First-principles data

## α-cristobalite SiO2(101) with a single-silanol density of 4.9 nm⁻², band of the Si-O stretch of OH bonded to Si (mixed with the bend of OH bonded to Si; motion of the slab's own bonds; the lower in wavenumber of 2 such; one mode per cell) at the reacting site after the step O-H* + Hf(MeCp)2Me(OMe) → O-Hf(MeCp)2Me* + MeOH, lateral cell size 1.6 nm²
r2SCAN+rVV10 results
remark: the product may have lower forms
mean length of the stretching bonds: 1.621 Å
Cartesian force constant between the bond's two atoms (along the bond): 27.3 eV/Å²
share of the named motion in the band: 49 %